Calculated properties

Task: estimate the HISS result for a Ga dangling bond (backed by three N) near the interface of Al2O3 on Al0.25Ga0.75N(0001) (0.9 Å into the Al0.25Ga0.75N from interface 1, the Ga face, (0001), of Al0.25Ga0.75N against Al2O3, total charge 0, reaction: Ga• + H2O → Ga-OH + H) (remark: one path at one site in one model; the released atom ends up bonded, not free; not checked against measurements).
Answer: energy of the transition state with respect to the neutral dangling bond plus free H₂O 1.59 eV and E_FS − E(DB⁰) − E(H₂O, gas) 1.08 eV